r²SCAN+SOC run on FePt6Ga (P4/mmm) finished: anisotropy constant K = 0.37 MJ/m³, MAE = 0.27 meV per magnetic atom
r²SCAN+SOC run on Mn6CoNi (P4/mmm) finished: anisotropy constant K = 0.30 MJ/m³, MAE = 0.027 meV per magnetic atom, anisotropy field = 0.95 T, magnetic hardness parameter = 0.77, upper bound on (BH)_max = 129 kJ/m³
r²SCAN+SOC run on Mn4Pd15Bi (P4/mmm) finished: anisotropy constant K = 0.20 MJ/m³, MAE = 0.094 meV per magnetic atom
r²SCAN+SOC run on FeNiZn (I4mm) finished: anisotropy constant K = 0.53 MJ/m³, MAE = 0.12 meV per magnetic atom, anisotropy field = 1.3 T, magnetic hardness parameter = 0.81, upper bound on (BH)_max = 201 kJ/m³
r²SCAN+SOC run on Ni3Rh4Ir (C2/m) finished: anisotropy constant K = 0.41 MJ/m³, MAE = 0.052 meV per magnetic atom, anisotropy field = 1.8 T, magnetic hardness parameter = 1.28, upper bound on (BH)_max = 62 kJ/m³
r²SCAN+SOC run on V2FeNi6 (C2/m) finished: anisotropy constant K = 0.20 MJ/m³, MAE = 0.042 meV per magnetic atom, anisotropy field = 2.1 T, magnetic hardness parameter = 2.05, upper bound on (BH)_max = 12 kJ/m³
r²SCAN+SOC run on FePt3 (P6_3/mmc) finished: anisotropy constant K = 1.67 MJ/m³, MAE = 0.61 meV per magnetic atom, anisotropy field = 4.3 T, magnetic hardness parameter = 1.48, upper bound on (BH)_max = 190 kJ/m³ [experiment: FePt3 (chemically disordered, Fm-3m): magnetic anisotropy constant 0.006 MJ/m³ (film, uniaxial Ku, disordered by ion irradiation)]
r²SCAN+SOC run on MnCoRuZn (F-43m) finished: anisotropy constant K = -1.12 MJ/m³, MAE = -0.18 meV per magnetic atom
r²SCAN+SOC run on BaMo(PO4)2 (P-3) finished: anisotropy constant K = -2.50 MJ/m³, MAE = -2.6 meV per magnetic atom
r²SCAN+SOC run on Mn2Fe4GeSi (R-3m) finished: anisotropy constant K = 0.34 MJ/m³, MAE = 0.033 meV per magnetic atom
r²SCAN+SOC run on Zr2FeIr (P4/mmm) finished: anisotropy constant K = -0.85 MJ/m³, MAE = -0.36 meV per magnetic atom
r²SCAN+SOC run on Mn4Co3Ru (Pmmm) finished: anisotropy constant K = 0.044 MJ/m³, MAE = 0.0037 meV per magnetic atom
r²SCAN+SOC run on CrZn2Al8 (C2/m) finished: anisotropy constant K = 0.032 MJ/m³, MAE = 0.034 meV per magnetic atom
r²SCAN+SOC run on BaSrVF6 (P-31c) finished: anisotropy constant K = 0.0054 MJ/m³, MAE = 0.0055 meV per magnetic atom
r²SCAN+SOC run on CoZnSn (Cmcm) finished: anisotropy constant K = 0.54 MJ/m³, MAE = 0.15 meV per magnetic atom
r²SCAN+SOC run on FeSbTe (Pmn2_1) finished: anisotropy constant K = 0.45 MJ/m³, MAE = 0.18 meV per magnetic atom
r²SCAN+SOC run on MnNi7Sb2As2 (I4/mmm) finished: anisotropy constant K = -0.12 MJ/m³, MAE = -0.14 meV per magnetic atom
r²SCAN+SOC run on Co2FeGa (P4/mmm) finished: anisotropy constant K = -0.63 MJ/m³, MAE = -0.061 meV per magnetic atom
r²SCAN+SOC run on FeSbO4 (iron antimonate) (Cmmm) finished: anisotropy constant K = 0.27 MJ/m³, MAE = 0.11 meV per magnetic atom
r²SCAN+SOC run on CsCl-type MnRh finished: anisotropy constant K = 0.61 MJ/m³, MAE = 0.11 meV per magnetic atom
r²SCAN+SOC run on Sc3CoNi2 (Cmmm) finished: anisotropy constant K = 0.0011 MJ/m³, MAE = 0.0006 meV per magnetic atom
r²SCAN+SOC run on CaCu5-type YFe5 (P6/mmm) finished: anisotropy constant K = -0.41 MJ/m³, MAE = -0.046 meV per magnetic atom
r²SCAN+SOC run on Co3Rh2Ir4 (C2/m) finished: anisotropy constant K = 1.79 MJ/m³, MAE = 0.44 meV per magnetic atom, anisotropy field = 6.2 T, magnetic hardness parameter = 2.06, upper bound on (BH)_max = 105 kJ/m³
r²SCAN+SOC run on Co2S3 (cobalt(III) sulfide) (P-31c) finished: anisotropy constant K = 0.23 MJ/m³, MAE = 0.22 meV per magnetic atom